the reaction Al(hfac)(CH3)2* → Al(hfac)(CH3)* + CH3* on Al/Cu-terminated θ-CuAl2(101), hfac: hexafluoroacetylacetonate by r²SCAN+rVV10//rev-vdW-DF2 (remark: the same calculation in rev-vdW-DF2 missed its lab check; the barrier may be far too high, as the top wasn't joined to the reactant; no saddle, as the path falls straight to the products) → barrier along the proposed path, relative to the adsorbed reactant 0.60 eV, apparent activation energy along the proposed path, relative to the reactant in the gas phase -1.42 eV
reaction Al(CH3CH(CH2)CH3)(CH3)* → Al(CH3CH(CH2)CH3)* + CH3* on Al-terminated D023-ZrAl3(110) by RPBE//rev-vdW-DF2 (remark: no saddle, as the path falls straight to the products; the top lies below the separated reactants or products) → barrier along the proposed path, relative to the adsorbed reactant -0.03 eV
dissociation of MoO2Cl2* into MoO2Cl* and Cl* on the Si-terminated Mo3Si(110) surface precovered with 8.9 Si atoms/nm², in-plane cell area 1.35 nm² by optB88-vdW//rev-vdW-DF2 (remark: the same calculation in rev-vdW-DF2 missed its lab check on clean surfaces' barriers; an adsorbed state may be short-lived; no saddle, as the path falls straight to the products) → barrier along the proposed path, relative to the adsorbed reactant 0.18 eV
reaction Rh(CH2CHCH2)(CO)2* → Rh(CH2CHCH2)(CO)* + CO* on Si-terminated MnP-type RhSi(011) (axes b < a < c) precovered with 12.6 H per nm², in-plane cell area 1.58 nm² by r²SCAN+rVV10//rev-vdW-DF2 (remark: the same calculation in rev-vdW-DF2 missed its lab check on clean surfaces' barriers; the layer rearranges into a higher form than its reference, and a lower one may exist; the surface itself rearranges; no saddle was found on the path) → barrier along the proposed path, relative to the adsorbed reactant 1.30 eV
Ni adatom formation via Ni(CH3N(CH2)CH2CH2N(CH3)CH3)* → Ni* + CH3N(CH2)CH2CH2N(CH3)CH3* on the Al-terminated (100) face of NiAl by RPBE//rev-vdW-DF2 (remark: the barrier may be far too high, as the top wasn't joined to the reactant; no saddle, as the path falls straight to the products) → barrier along the proposed path, relative to the adsorbed reactant 0.65 eV
loss of one F atom from adsorbed CF2 to the Mo(110) surface, leaving CF* and F* by RPBE//rev-vdW-DF2 (remark: no saddle, as the path falls straight to the products) → barrier along the proposed path, relative to the adsorbed reactant 0.04 eV
the reaction CF2C(O)CC(CF)O* → CC(O)CC(CF2)O* + F* on Al/Cu-terminated η2-CuAl(001) (axes b < c < a) by r²SCAN+rVV10//rev-vdW-DF2 (remark: the same calculation in rev-vdW-DF2 missed its lab check; no saddle, as the path falls straight to the products; the top lies below the separated reactants or products) → barrier along the proposed path, relative to the adsorbed reactant -0.05 eV
reaction CoCp(CO)2* → CoCp(CO)* + CO* on Co/Si-terminated CoSi(100) precovered with 20.5 Co per nm², in-plane cell area 1.56 nm² by RPBE//rev-vdW-DF2 (remark: may include the slab's own magnetism; a pose with a barely broken bond is lower; an adsorbate's ring lies on the surface, and has nearly left its metal; an adsorbed state may be short-lived; it may split as it lands; no saddle was found on the path) → barrier along the proposed path, relative to the adsorbed reactant 0.06 eV